DFT results

## MeOH adsorbed on GaN(10-10), with one OH on each top Ga and one H on each top N, molecularly adsorbed at 1.01 per nm²
HSE06-D3//r2SCAN+rVV10 results
remark: not checked against measurements
adsorption energy, negative when adsorption is favourable: -0.72 eV

## AlH3(N(CH3)3) adsorbed on Al-terminated θ-CuAl2(001) precovered with 2.2 Me-amd per nm², 1.83 nm² cell, Me-amd: N,N'-dimethylacetamidinate
r2SCAN+rVV10//rev-vdW-DF2 results
remark: the same calculation in rev-vdW-DF2 missed its lab check on clean surfaces; the layer has a lower arrangement that the search missed
surface binding energy of the adsorbate, E$_b$ (negative if bound): -1.28 eV

## adsorbed Cl atom on Cl-precovered Rh(211), precoverage 5.6 × 10¹⁴ cm⁻², cell cross-section 1.07 nm^2
optB88-vdW//rev-vdW-DF2 results
remark: the same calculation in rev-vdW-DF2 missed its lab check on clean surfaces
surface binding energy of the adsorbate, E$_b$ (negative if bound): -2.85 eV
change in adsorption energy relative to the clean surface (positive = weaker binding): 0.99 eV

## O$_2$ on Cl/Ir(111) at an Cl precoverage of 7.8 atoms/nm², cell cross-section 1.03 nm^2
RPBE//rev-vdW-DF2 results
remark: the same calculation in rev-vdW-DF2 missed its lab check on clean surfaces; the layer rearranges into a higher form than its reference, and a lower one may exist; the search may have missed a lower arrangement of the layer
surface binding energy of the adsorbate, E$_b$ (negative if bound): 0.04 eV
change in adsorption energy relative to the clean surface (positive = weaker binding): 0.91 eV

## Al(C2H5)3 adsorbed on Al-terminated Al3Ta(110) precovered with 5.7 Br per nm², 1.4 nm² cell
RPBE//rev-vdW-DF2 results
remark: the same calculation in rev-vdW-DF2 missed its lab check on clean surfaces; an adsorbed state may be short-lived
surface binding energy of the adsorbate, E$_b$ (negative if bound): 0.30 eV

## PH$_3$ adsorbed on GaAs(110) with one OH on each top Ga and one H on each top As, molecularly adsorbed at 0.74 per nm²
r2SCAN+rVV10 results
remark: not checked against measurements; the surface is metastable, as it has a lower form
adsorption energy, negative when adsorption is favourable: -0.31 eV

## acetic acid adsorbed on Ge(100)-(2×1), with one SH and one H on each dimer, and every SH on the same side of the row, molecularly adsorbed at 0.78 per nm²
HSE06-D3//r2SCAN+rVV10 results
remark: not checked against measurements
adsorption energy, negative when adsorption is favourable: -0.62 eV

## SiCl$_2$ on Co/Si-terminated CoSi(100) with 10.2 preadsorbed O atoms/nm², cell cross-section 1.17 nm^2
RPBE//rev-vdW-DF2 results
remark: the same calculation in rev-vdW-DF2 missed its lab check on clean surfaces; the surface itself rearranges; the layer rearranges into a lower form than its reference; may include a further rebuilding of the surface
surface binding energy of the adsorbate, E$_b$ (negative if bound): -1.18 eV
change in adsorption energy relative to the clean surface (positive = weaker binding): 0.37 eV

## Ni(dmap)2 adsorbed on Al/Ni-terminated NiAl(110) precovered with 4.9 Al(CH3) per nm², 1.64 nm² cell, dmap: 1-dimethylamino-2-propoxide
optB88-vdW//rev-vdW-DF2 results
remark: the same calculation in rev-vdW-DF2 missed its lab check on clean surfaces; the layer rearranges into a higher form than its reference, and a lower one may exist; an adsorbed state may be short-lived
surface binding energy of the adsorbate, E$_b$ (negative if bound): -1.49 eV
change in adsorption energy relative to the clean surface (positive = weaker binding): 0.85 eV

## CH$_3$ adsorbed on the mixed aluminum/scandium-terminated (111) face of Al$_3$Sc already covered with 4.3 N(CH$_3$)$_2$ species per square nanometer, cell cross-section 1.16 nm^2
optB88-vdW//rev-vdW-DF2 results
remark: the same calculation in rev-vdW-DF2 missed its lab check on clean surfaces
surface binding energy of the adsorbate, E$_b$ (negative if bound): -1.84 eV
change in adsorption energy relative to the clean surface (positive = weaker binding): 0.30 eV

## Sn(NMe2)4 adsorbed on Si(100)-(2×1), with one F on each dimer atom, molecularly adsorbed at 0.85 per nm²
HSE06-D3//r2SCAN+rVV10 results
remark: not checked against measurements; at best metastable, as a reacted form is lower in r2SCAN+rVV10
adsorption energy, negative when adsorption is favourable: -1.03 eV

## atomic F adsorbed on Ru/Si-terminated CsCl-type RuSi(110) precovered with 14.4 Si per nm², 0.97 nm² cell
optB88-vdW//rev-vdW-DF2 results
remark: the same calculation in rev-vdW-DF2 missed its lab check on clean surfaces; the surface itself rearranges
surface binding energy of the adsorbate, E$_b$ (negative if bound): -5.26 eV
change in adsorption energy relative to the clean surface (positive = weaker binding): -0.46 eV

## Al(CH$_3$)$_3$ on the (001) face of Al/Cu-terminated η2-CuAl in the b < c < a setting
r2SCAN+rVV10//rev-vdW-DF2 results
remark: the same calculation in rev-vdW-DF2 missed its lab check
surface binding energy of the adsorbate, E$_b$ (negative if bound): -1.51 eV
formation energy, ΔE$_{form}$, using solid Al, CH$_4$ gas and H$_2$ gas as references: 0.66 eV

## Mo(C$_6$H$_6$)$_2$* on N(CH$_3$)$_2$-precovered Si-terminated t-MoSi$_2$(112) (3.6 N(CH$_3$)$_2$ per nm²), cell cross-section 1.65 nm^2
r2SCAN+rVV10//rev-vdW-DF2 results
remark: the same calculation in rev-vdW-DF2 missed its lab check on clean surfaces
surface binding energy of the adsorbate, E$_b$ (negative if bound): -0.85 eV
change in adsorption energy relative to the clean surface (positive = weaker binding): 0.27 eV

## WCl$_5$ adsorbed on fluorinated rutile SnO$_2$(110) with 4.7 terminal and 4.7 bridging F per nm², molecularly adsorbed at 0.78 per nm²
rev-vdW-DF2//r2SCAN+rVV10 results
remark: not checked against measurements; a self-trapped state could be lower; the gap nearly closes, so it's sensitive to the cell and method; depends on the slab's thickness
adsorption energy, negative when adsorption is favourable: -1.77 eV

## Al(C2H5)F2 adsorbed on Al-terminated Ni2Al3(10-11)
r2SCAN+rVV10//rev-vdW-DF2 results
remark: the same calculation in rev-vdW-DF2 missed its lab check
surface binding energy of the adsorbate, E$_b$ (negative if bound): -2.61 eV
formation energy relative to Al(s), CH$_4$(g), HF(g) and H$_2$(g): -3.73 eV

## H$_2$O$_2$ adsorbed on bare hexagonal La$_2$O$_3$(0001), molecularly adsorbed at 0.83 per nm²
rev-vdW-DF2//r2SCAN+rVV10 results
remark: at best metastable, as a reacted form is lower in r2SCAN+rVV10
adsorption energy, negative when adsorption is favourable: -0.86 eV

## Co(acac)3 adsorbed on Si-terminated CoSi2(111) precovered with 2.0 N(CH3)2 per nm², 1.49 nm² cell, acac: acetylacetonate
rev-vdW-DF2 results
remark: this method missed its lab check on clean surfaces
surface binding energy of the adsorbate, E$_b$ (negative if bound): -0.96 eV

## Ni(EtCp)2 adsorbed on Ni/Si-terminated NiSi(111) precovered with 5.2 Cl per nm², cell cross-section 1.54 nm^2
optB88-vdW//rev-vdW-DF2 results
remark: the same calculation in rev-vdW-DF2 missed its lab check on clean surfaces; the layer rearranges into a higher form than its reference, and a lower one may exist; the search may have missed a lower arrangement of the layer
surface binding energy of the adsorbate, E$_b$ (negative if bound): -1.56 eV
change in adsorption energy relative to the clean surface (positive = weaker binding): 0.66 eV

## RhCl(CO)$_2$ adsorbed on silicon-terminated RhSi(011) with the MnP structure (lattice axes b < a < c) and a precoverage of 7.6 Cl per nm², cell cross-section 1.58 nm^2
r2SCAN+rVV10//rev-vdW-DF2 results
remark: the same calculation in rev-vdW-DF2 missed its lab check on clean surfaces; the layer rearranges into a higher form than its reference, and a lower one may exist; an adsorbed state may be short-lived
surface binding energy of the adsorbate, E$_b$ (negative if bound): -2.35 eV

## I adatom on Ru(0001) precovered with 1.3 hexafluoroacetylacetonate per nm², 1.59 nm² cell, hfac: hexafluoroacetylacetonate
optB88-vdW//rev-vdW-DF2 results
remark: the same calculation in rev-vdW-DF2 missed its lab check on clean surfaces
surface binding energy of the adsorbate, E$_b$ (negative if bound): -3.66 eV

## HI adsorbed on the (110) face of molybdenum with an existing adlayer of 2.3 acac/nm², 1.75 nm² cell, acac: acetylacetonate
r2SCAN+rVV10//rev-vdW-DF2 results
remark: the same calculation in rev-vdW-DF2 missed its lab check on clean surfaces; the layer has a lower arrangement that the search missed
surface binding energy of the adsorbate, E$_b$ (negative if bound): -0.52 eV

## CoCp2 adsorbed on bare Cu2O(111), coverage 0.81 per nm², intact
rev-vdW-DF2//r2SCAN+rVV10 results
remark: not checked against measurements; partly dissociated, with a bond stretched by over 18%; a dense layer's value rather than a lone molecule's; the surface is metastable, as it has a lower form
adsorption energy, negative when adsorption is favourable: -1.28 eV

## AlH(CH3)2 adsorbed on Al-terminated RuAl(100) precovered with 2.5 acac per nm², 1.61 nm² cell, acac: acetylacetonate
r2SCAN+rVV10//rev-vdW-DF2 results
remark: the same calculation in rev-vdW-DF2 missed its lab check on clean surfaces
surface binding energy of the adsorbate, E$_b$ (negative if bound): -1.96 eV